First-principles data

At the SevenNet-0 (machine-learned potential) level, an ordered Hf0.5Zr0.5(11-20) slab in P-6m2 (film thickness 12.9 Å) shows a surface formation energy of 1.68 J/m2.

At the PBE0@PBE level, a two-dimensional structure of yttrium oxyiodide (YOI) in P4/nmm (N = 2 layers) shows a calculated E_gap of 5.28 eV.

According to PBE+D3(BJ), a two-dimensional structure of tantalum molybdenum sulfide (TaMoS4) in Cm (1-layer) has a mean NN distance of 2.426 Å, a vertical distance between the top and bottom atoms of 3.131 Å, a unit-cell edge length a of 3.246 Å and a lattice parameter b of 5.626 Å.

At the DFT-r2SCAN level, a Ga dopant on a Si site (GaSi) in A15 trichromium silicide (25% Ga-doped) shows a D(E) averaged from about 0.4 eV below to about 0.4 eV above E_F of 0.669 states/eV per atom.

At the PET-OMAD-S (machine-learned potential) level, a CuBiOTe(100) slab in P4/nmm (film thickness 4.0 Å) shows a surface formation energy of 0.36 J/m2.

At the DFT-PBEsol level, a neutral vacancy on the O sublattice (VO) (next to 3 Hf and 1 Zr) in hafnium zirconium titanium oxide (Hf2ZrTiO8) in Pm (calculated in a cell of 24 atoms) shows a mean radial displacement of the defect's first coordination shell (positive outward) of 0.008 Å and a maximum change in position of a host atom of 0.084 Å.

According to DFT-PBE, a monoclinic cobalt monogermanide(100) slab in C2/m (film thickness 17.4 Å) has a mean NN distance of 2.380 Å, a geometric slab thickness excluding atomic radii of 15.99 Å and a shortest interatomic contact of 2.304 Å.

According to DFT-PBEsol, the (100) surface of NiFe in C2 (6.0 Å film) has a magnetic moment of 1.72 μB/atom.

According to DFT-PBEsol, a trirutile magnesium tantalate(001) slab (film thickness 18.4 Å) has a surface formation energy of 2.24 J/m2.

According to PW91, a neutral vacancy on the F sublattice (VF) (site 3 of 3) in magnesium iron fluoride (Mg3FeF8) in Cmmm (calculated in a cell of 24 atoms) has a net spin magnetic moment per cell of 7 Bohr magnetons and a max. atomic spin moment m_s of 3.488 Bohr magnetons.

According to MACE-MPA-0 (machine-learned potential), titanium chromium nitride (TiCrN2) in P4/mmm has a G_H of 87.04 GPa, a Young's modulus E in the Hill approximation of 229.4 GPa, an elastic stiffness coefficient c11 of 298.6 GPa, an elastic stiffness coefficient c12 of 173.9 GPa, an elastic stiffness coefficient c13 of 123.8 GPa and an elastic stiffness coefficient c33 of 460.4 GPa.

According to optB88-vdW, an AlHfN2F(11-20) slab in P-6m2 (film thickness 11.6 Å) (remark: doubtful: it includes the strain energy of another functional's geometry) has a surface formation energy of 1.41 J/m2.

At the PBE+D3(BJ) level, an alpha-cristobalite germanium dioxide(001) slab in P41212 (film thickness 9.1 Å) shows an E_vac − E_CBM of 5.95 eV.

According to DFT-PBEsol, Al6P2As3Sb in Cm has a hole effective mass (harmonic mean over directions) of 0.320 mₑ.

According to DFT-r2SCAN, a zinc-blende iron mononitride(110) slab (film thickness 9.0 Å) has an electron work function of 5.06 eV.

According to optB88-vdW, a two-dimensional structure of copper(I) chloride (CuCl) in P42/ncm (N = 4 layers) has an E_vac − E_CBM of 3.84 eV.

According to LAK, a two-dimensional structure of ScSbSe2Te in R3m (N = 2 layers) (remark: doubtful) has an E_vac − E_CBM of 3.55 eV.

According to optB88-vdW, TiWO5 in Pmn21 has a D(E) averaged from about 0.4 eV below to about 0.4 eV above E_F of 0.004 states/eV per atom.

According to DFT-PBE, the (11-20) surface plane of scandium copper sulfide (ScCuS2) in P3m1 (film thickness 9.4 Å) has a mean NN distance of 2.330 Å, a geometric slab thickness excluding atomic radii of 7.767 Å and a shortest interatomic contact of 2.229 Å.

According to DFT-r2SCAN, a (100) slab of magnesium iron fluoride (MgFeF4) (t_film ≈ 10 Å, surface ∥ parent {110}_tet) has a magnetic moment of 0.67 μB/atom.

According to MACE-MPA-0 (machine-learned potential), Al substituting for Pb (site 1 of 3) in Pb5SSe4 in C2/m (1 in 15) has a ΔE_sub of 0.20 eV.

According to DFT-r2SCAN, ordered Si0.75Ge0.25O2 in C2 has a calculated E_gap of 5.62 eV.

At the MACE-MPA-0 (machine-learned potential) level, the (0001) surface of Hf in P6/mmm (13.1 Å film) shows a surface formation energy of 1.87 J/m2.

At the SCAN level, a Si2CGe(11-20) slab in R3m (film thickness 10.0 Å) shows an electron work function of 4.57 eV.